Simulation summary

crystal & space group & case & theory & remark & summed spin population Σρ(Ga) [electrons] & summed spin population Σρ(In) [electrons] & summed spin population Σρ(O) [electrons] & summed spin population Σρ(Sn) [electrons] & summed spin population Σρ(Zn) [electrons] \\
\hline
monoclinic indium gallium zinc oxide InGaZnO$_4$ & P2/m, monoclinic & Sn–vacancy complex (Sn$_\text{Ga}$–V$_\text{Ga}$), row-ordered Ga/Zn, q = -1, S = 1/2, approximately C1 symmetry & DD-PBE0 on HSE06 geometries & this charge is never the stable one & -0.01 & 0.00 & 0.99 & 0.00 & 0.02 \\